Calculations on HCOO adsorbed on Rh(211) precovered with 1.7 (Cp) per nm² (1.78 nm² cell) with rev-vdW-DF2 (remark: this method missed its lab check on clean surfaces; the search may have missed a lower arrangement of the layer; the clean surface's cell may differ in width) yield a weakening of adsorption relative to the clean surface (positive if weaker) of -0.06 eV.

With rev-vdW-DF2, we obtain for HI adsorbed on the Ru(0001) surface precovered with 2.0 × 10^14 CH2CHCHCH2/cm² (cell cross-section 1.02 nm^2) (remark: this method missed its lab check on clean surfaces; an adsorbed state may be short-lived) a weakening of adsorption relative to the clean surface (positive if weaker) of 0.06 eV.

Calculations on single H atom on CoSi(100) terminated by both Co and Si, bearing 1.9 C5H5 per nm² (cell cross-section 1.56 nm^2) with rev-vdW-DF2 (remark: this method missed its lab check on clean surfaces; the clean surface's cell may differ in width) yield a weakening of adsorption relative to the clean surface (positive if weaker) of -0.03 eV.

Calculations on SiHCl3(ads) on C54-TiSi2(111) (Si-term., 5.9 I/nm² preadsorbed) (cell cross-section 1.36 nm^2) with optB88-vdW//rev-vdW-DF2 (remark: the same calculation in rev-vdW-DF2 missed its lab check on clean surfaces; a pose with a barely broken bond is lower; an adsorbed state may be short-lived; the layer has a lower arrangement that the search missed) yield a weakening of adsorption relative to the clean surface (positive if weaker) of -0.04 eV.

With optB88-vdW//rev-vdW-DF2, we obtain for HI adsorbed on the Mo(110) surface precovered with 12.5 × 10^14 CO/cm² (cell cross-section 1.12 nm^2) (remark: the same calculation in rev-vdW-DF2 missed its lab check on clean surfaces; an adsorbed state may be short-lived; it binds differently on the clean surface) a weakening of adsorption relative to the clean surface (positive if weaker) of 0.68 eV.

With r²SCAN+rVV10//rev-vdW-DF2, we obtain for Ir(CH3NC(CH3)NCH2)(CO)2 adsorbed on Ir(111) precovered with 6.2 CN per nm² (cell cross-section 1.61 nm^2) (remark: the same calculation in rev-vdW-DF2 missed its lab check on clean surfaces; the layer rearranges into a higher form than its reference, and a lower one may exist; the search may have missed a lower arrangement of the layer; it binds differently on the clean surface) a weakening of adsorption relative to the clean surface (positive if weaker) of 1.13 eV.

With rev-vdW-DF2, we obtain for SiHCl2 on silicon-terminated CoSi2(111) with a pre-existing 1,4-diisopropyl-1,4-diazabutadiene (iPr-DAD) coverage of 0.7 per nm² (1.49 nm² cell, iPr-dad: 1,4-diisopropyl-1,4-diazabutadiene) (remark: this method missed its lab check on clean surfaces; the clean surface's cell may differ in width) a weakening of adsorption relative to the clean surface (positive if weaker) of -0.23 eV.

With optB88-vdW//rev-vdW-DF2, we obtain for AlH3(N(CH3)3) adsorbed on Al-terminated Al3Ti(110) precovered with 3.6 N(CH3)2 per nm² (1.4 nm² cell) (remark: the same calculation in rev-vdW-DF2 missed its lab check on clean surfaces; an adsorbed state may be short-lived; it may split as it lands; it binds differently on the clean surface) a weakening of adsorption relative to the clean surface (positive if weaker) of 0.68 eV.

With r²SCAN+rVV10//rev-vdW-DF2, we obtain for Ni(CO)4 adsorbed on the mixed nickel/silicon-terminated (111) face of NiSi already covered with 5.2 chlorine atoms per square nanometer (cell cross-section 1.16 nm^2) (remark: the same calculation in rev-vdW-DF2 missed its lab check on clean surfaces; an adsorbed state may be short-lived; it binds differently on the clean surface) a weakening of adsorption relative to the clean surface (positive if weaker) of 1.04 eV.

With RPBE//rev-vdW-DF2, we obtain for WO2Cl2 adsorbed on (112)-oriented, Si-terminated tetragonal WSi2 after prior adsorption of 8.0 Cl atoms/nm² (cell cross-section 1.24 nm^2) (remark: the same calculation in rev-vdW-DF2 missed its lab check on clean surfaces; the surface itself rearranges; the layer rearranges into a higher form than its reference, and a lower one may exist; an adsorbed state may be short-lived; it may split as it lands; the layer has a lower arrangement that the search missed; may include a further rebuilding of the surface) a weakening of adsorption relative to the clean surface (positive if weaker) of 3.64 eV.